Computed values

wurtzite AlN (space group P63mc), S on N's site next to Zr on Al's site, charge +1, spin 1/2, about Cs symmetry, nucleus: Al with 3 N at 1.85 to 1.86 Å and 1 S at 2.20 Å, 3.83 Å from the atom with the most spin | PBEsol on HSE06 geometries (remark: the isotropic part lacks core polarization) | ²⁷Al isotropic hyperfine coupling constant: 35.7 MHz | axial part b of the aluminum-27 hyperfine interaction (A∥ = A$_{iso}$ + 2b): 2.86 MHz